Simulation summary

Crystal & Symmetry & Case & Method & Remark & Result \\
\hline
SrMg2Pt & Cmcm & (001) surface, 4.1 Å film & r2SCAN & - & work function 3.18 eV \\
Y₃GeTe₂ & P3̄m1, No. 164 & (101̄0) slab, d_slab = 11.0 Å & LDA & - & work function 3.62 eV \\
CaNiRuGe2 & I-4m2 & (100) surface, 6.0 Å film & optB86b-vdW & - & electronic DOS in a window of about ±0.2 eV centered on the Fermi energy 0.699 states/eV per atom \\
Ti3S5Te & P31m & - & r2SCAN+D3(BJ) & - & V/N 20.7 Å^3/atom \\
titanium cobalt silicide TiCoSi & P6̄2m, No. 189 & substitutional gold impurity at the silicon site (AuSi) (next to 6 Co and 3 Ti), doped with 11.1% gold & r2SCAN & doubtful: the average over energy may be far from the value at the Fermi level itself, and can even change the other way & electronic DOS in a window of about ±0.4 eV centered on the Fermi energy 0.667 states/eV per atom \\
Ba-Ca-La compound BaCaLa & P4/nmm, No. 129 & (100) slab, d_slab = 7.8 Å & PBEsol & - & work function 2.65 eV \\
Sc-Co-Ga compound Sc₂CoGa & Fm3̄m, No. 225 & (110) slab, d_slab = 9.0 Å & SOGGA & not the ground state & work function 3.53 eV \\
WC-type ZrSe & P6̄m2, No. 187 & (112̄0) slab, d_slab = 10.6 Å & LDA & doubtful: it includes the strain energy of another functional's geometry & E_surf 1.73 J m⁻² \\
Cr4InGeC2 & P-6m2 & Al substituting for Ge, 1 in 4 & MS0 & - & electronic DOS in a window of about ±0.4 eV centered on the Fermi energy 0.530 states/eV per atom; spin polarisation near the Fermi level 25.14 %; highest spin moment of any atom 2.328 μB \\
Ca-Zn-Ga-Al compound Ca₂Zn₃Ga₄Al & P4̄m2, No. 115 & neutral zinc vacancy (VZn) (8-fold site), 30 atoms/cell & PBEsol & - & electronic DOS in a window of about ±0.4 eV centered on the Fermi energy 0.333 states/eV per atom \\
V-Ir-Rh compound V₆Ir₃Rh & Amm2, No. 38 & - & r2SCAN & - & electronic DOS in a window of about ±0.4 eV centered on the Fermi energy 0.913 states/eV per atom; ΔH_mix relative to V₃Rh₂ (I4/mmm) and V₃Ir₂ (I4/mmm) -3.937 meV atom⁻¹ \\
Ba4IrRh3Sb4F4 & I-42m & - & PET-MAD-S 1.6 (machine-learned potential) & - & V/N 22.8 Å^3/atom \\
antifluorite potassium hexabromoiridate & - & neutral iridium vacancy (VIr), 36 atoms/cell & PBEsol & - & electronic DOS in a window of about ±0.4 eV centered on the Fermi energy 1.041 states/eV per atom \\
potassium indium selenide KInSe & Cmcm, No. 63 & - & PBEsol & - & V/N 30.8 Å^3/atom \\
ZrBi & P4/nmm & neutral C interstitial, 32-atom cell, Zr-rich & AM05 & doubtful: it includes the strain energy of another functional's geometry & defect formation energy 0.99 eV \\
AgPbSeF & P4/nmm, No. 129 & (100) slab, d_slab = 4.1 Å & PBEsol & - & electron affinity χ 3.31 eV \\
AgAlO2 & Pna21 & Pb substituting for Ag, 1 in 8 & PET-OMAD-S (machine-learned potential) & - & substitution energy -0.70 eV \\
Zr-Pt-Ag compound Zr₄PtAg & P4/mmm, No. 123 & (110) slab, d_slab = 9.4 Å & MS-PBEl & doubtful: it includes the strain energy of another functional's geometry & E_surf 1.74 J m⁻² \\
Ta-Mo compound Ta₃Mo & P2₁/m, No. 11 & (010) slab, d_slab = 9.2 Å & rev-vdW-DF2 & - & calculated electronic band gap 0.00 eV \\
Ag-Al compound Ag₈Al & I4/mmm, No. 139 & (100) slab, d_slab = 8.5 Å & PBEsol & - & work function 4.40 eV \\
Mo-Ru-Ir-Co compound MoRuIr₆Co₄ & P1̄, No. 2 & - & PBEsol+DMFT & - & largest lasting magnetic moment of any d shell in the paramagnetic regime 0.431 μB; largest unscreened (instantaneous) d-shell local moment 1.759 μB; mass enhancement m*/m 1.438 \\
HfZr₂TiC₂N₂ & C2/m, No. 12 & - & RPA@r2SCAN & - & ΔH_mix relative to HfTi₃C₂N₂ (R3̄m) and HfZr₃C₂N₂ (R3̄m) 26.95 meV atom⁻¹ \\
yttrium gold aluminum germanide Y₃AuAl₃Ge₂ & P6̄2m, No. 189 & (101̄0) slab, d_slab = 12.1 Å & r2SCAN+SOC & doubtful & electronic DOS in a window of about ±0.2 eV centered on the Fermi energy 0.440 states/eV per atom \\
indium gallium sulfide InGaS₃ & P6₁, No. 169 & - & r2SCAN+D3(BJ) & - & ΔEf -0.88 eV/atom \\
γ-molybdenum monocarbide & P6̄m2, No. 187 & - & LDA & - & electronic DOS in a window of about ±0.4 eV centered on the Fermi energy 0.237 states/eV per atom \\
Hf3ZrMo4Si4 & Pm & - & SevenNet-l3i5 (machine-learned potential) & - & V/N 16.8 Å^3/atom \\
lanthanum rhodium boride La₂Rh₅B₄ & Fmmm, No. 69 & substitutional cobalt impurity at the rhodium site (CoRh) (site 1 of 3), substituted fraction x = 1/15 & HSE06 & - & electronic DOS in a window of about ±0.4 eV centered on the Fermi energy 0.262 states/eV per atom \\
PdZn3 & C2/m & neutral Zn vacancy (site 3 of 3), 32-atom cell, Pd-rich & r2SCAN & doubtful & defect formation energy 0.32 eV \\
NaLiH₂S₂ & C2, No. 5 & substitutional arsenic impurity at the sulfur site (AsS), substituted fraction x = 1/8 & PBEsol+D3 & - & total spin magnetic moment of the cell 1 μB \\
titanium niobium germanide TiNbGe & P4/nmm, No. 129 & (100) slab, d_slab = 10.8 Å & r2SCAN & - & electronic DOS in a window of about ±0.2 eV centered on the Fermi energy 0.763 states/eV per atom \\
ScIn2Hf4N7 & C2/m & Al substituting for In, 1 in 4 & LDA & doubtful: it includes the strain energy of another functional's geometry & substitution energy -2.81 eV \\
calcium mercury oxide CaHgO₂ & P6₃/mmc, No. 194 & (112̄0) slab, d_slab = 7.1 Å & HISS & - & ionization potential (IP) 6.23 eV \\